Simulation summary

* Ba2OS (R-3m): HSE06 formation energy -2.37 eV per atom
* rutile TiO2 (P42/mnm): PBEsol mean electronic relative permittivity 7.885, long-wavelength refractive index (mean over directions) 2.808, birefringence (extraordinary less ordinary index) 0.253 [observed: electronic permittivity = 7.3 (rutile, square of refractive index), refractive index = 2.616 (rutile, at 589 nm, lower of two principal indices), size of the birefringence = 0.2869 (rutile, at 589 nm, 298 K)]
* wolframite-type scandium tantalate, uniaxial [010] strain of -2%: PBEsol volume 11.4 Å³ per atom
* H6 Rb1 Ru1 Y1 (#216), using the KYRuH6 cell parameters: HSE06 computed band gap 3.50 eV
* Ge1 Hg1 S1 (#156), ε_biax = +2.4% in the (0001) plane: HSE06 computed band gap 0.76 eV
* S4 Se2 Ti1 V2 (#164): r2SCAN+rVV10 volume 19.2 Å³ per atom
* Fe1 Ga1 In1 Mn1 (#47), ε_biax = -1% in the (010) plane: SevenNet-l3i5 (machine-learned potential) (remark: doubtful: it relaxed to a cell whose proportions differ from the given one's by over 8%) volume 15.0 Å³ per atom
* Al1 Cu1 Ni2 (#123): PBEsol elastic constant C33 233.4 GPa, elastic constant C44 141.9 GPa, Poisson's ratio (Hill average) 0.297, longitudinal speed of sound in a polycrystal 6.272 km/s, transverse speed of sound in a polycrystal 3.370 km/s, elastic Debye temperature 501.3 K